Calculated properties

| crystal | symmetry | method | E_f [eV/atom] | measured |
|---|---|---|---|---|
| SnSO4 | P21/m | r2SCAN+rVV10 | -1.50 | SnSO4 (Pnma): formation enthalpy = -887 kJ/mol (298.15 K) |